Calculated properties

| compound | space group | case | measured | method | remark | result |
|---|---|---|---|---|---|---|
| CuAgCl$_{2}$ | P-4m2 | - | - | M05-2X | - | calculated minimum direct energy gap 5.126 eV |
| ScTiSnN | P6$_{3}$mc | - | - | WC | - | N(E) within ~0.2 eV of E$_{F}$ 0.500 states/eV per atom |
| YAgSn2S4 | P2/m | - | - | TASK | doubtful | average electron effective mass 0.46 m_e |
| KNaSe$_{6}$At$_{2}$ | R3 | - | - | DFT (LDA) | doubtful | hole effective mass m$_{h}$* harmonically averaged over directions 0.859 m_e |
| CaCuSi$_{3}$ | I4mm | - | - | rev-vdW-DF2 | - | enthalpy of formation -0.3 eV atom⁻¹ |
| BGaAlP3 | P3m1 | - | - | MACE-MPA-0 (machine-learned potential) | - | B$_{0}$ 92 GPa |
| Ta$_{2}$Nb$_{3}$Ge | R-3m | - | - | hybrid DFT (HSE06) | - | V/N 18 Å³/atom |
| V2GaN | R-3m | - | - | PET-OMat-S (machine-learned potential) | - | enthalpy of formation -0.7 eV atom⁻¹ |
| AgCuSn | P-6m2 | - | - | DFT (LDA) | - | N(E) within ~0.2 eV of E$_{F}$ 0.281 states/eV per atom; avg. Fermi velocity v$_{F}$ 9.469 10⁵ m/s |
| LaNi3Ag2 | Cmmm | - | - | DFT (r2SCAN) | - | density ρ 8.781 g/cm³; mean nearest-neighbor separation 2.569 angstrom; a 5.403 angstrom; unit-cell edge length b 8.949 angstrom; unit-cell edge length c 4.151 angstrom; average distance from the Ag site to its 8 nearest neighbors 2.667 angstrom |
| chalcopyrite ZnSnP$_{2}$ | - | +2.4% biaxial strain in the (100) plane | unstrained ZnSnP2 (I-42d): band gap = 1.66 eV (298 K, direct) | DD-r2SCANH+SOC | - | calculated minimum direct energy gap 1.395 eV |
| ZrNiSi | I4/mmm | - | - | DFT (r2SCAN) | - | N(E) within ~0.2 eV of E$_{F}$ 0.649 states/eV per atom; Drude plasma energy ħω_p averaged over directions 3.962 eV; basal-plane Drude plasma energy ħω_p 3.231 eV; Drude ħω_p (c-axis component) 5.120 eV; mean ρ$_{0}$ × λ over crystal directions 12.12 10⁻¹⁶ Ω m²; ab-plane ρ × λ 15.11 10⁻¹⁶ Ω m² |